decomposition of surface-bound CH₃CH₂OH to surface-bound CH₃CHOH and H on Ir(111) with 2.9 coadsorbed PF₃ per nm², simulation cell of 1.03 nm² in the surface plane; optB88-vdW//rev-vdW-DF2 (remark: the same calculation in rev-vdW-DF2 missed its lab check on clean surfaces' barriers; any barrier to entering the layer is left out); ETS relative to the gas-phase reactant: -0.18 eV
NH₃* → NH₂* + H* on EtCp-precovered Rh(211) (1.7 EtCp/nm²), simulation cell of 1.78 nm² in the surface plane; RPBE//rev-vdW-DF2 (remark: any barrier to entering the layer is left out); ETS relative to the gas-phase reactant: 0.69 eV
the reaction H2O* → OH* + H* on Ru(10-15) precovered with 2.4 Me-amd per nm², 1.69 nm² cell, Me-amd: N,N'-dimethylacetamidinate; optB88-vdW//rev-vdW-DF2 (remark: the same calculation in rev-vdW-DF2 missed its lab check on clean surfaces' barriers; any barrier to entering the layer is left out); ETS relative to the gas-phase reactant: 0.04 eV
reaction MoCp2Cl2* → Mo(cyclo[CCHCHCHCH])CpCl2* + H* on Mo(110) precovered with 1.7 (Cp) per nm², simulation cell of 1.75 nm² in the surface plane; r2SCAN+rVV10//rev-vdW-DF2 (remark: the same calculation in rev-vdW-DF2 missed its lab check on clean surfaces' barriers; the barrier may be too low, as DFT didn't follow the whole path; any barrier to entering the layer is left out); ETS relative to the gas-phase reactant: -2.61 eV
Si₃H₈* → SiH₃SiH₂SiH₂* + H* on tetragonal MoSi₂(112), Si-terminated, 9.7 CO nm⁻² precoverage, simulation cell of 1.24 nm² in the surface plane; optB88-vdW//rev-vdW-DF2 (remark: the same calculation in rev-vdW-DF2 missed its lab check on clean surfaces' barriers; the layer has a lower arrangement that the search missed; the surface itself rearranges; counts from the reactant's rearranged layer; the top may be too high, as its layer is in a higher form than the reactant's; may include a further rebuilding of the surface; any barrier to entering the layer is left out; the top lies below the separated reactants or products); ETS relative to the gas-phase reactant: 0.12 eV
the reaction Si2Cl6* → SiCl2SiCl3* + Cl* on Si-terminated CoSi2(111) precovered with 5.4 CH2CHCH2 per nm², 1.12 nm² cell; optB88-vdW//rev-vdW-DF2 (remark: the same calculation in rev-vdW-DF2 missed its lab check on clean surfaces' barriers; the barrier may be too high, as the path starts above the reactants' lowest state; the surface itself rearranges; the layer rearranges into a higher form than its reference, and a lower one may exist; the barrier may be too low, as DFT didn't follow the whole path); ETS relative to the gas-phase reactant: 0.41 eV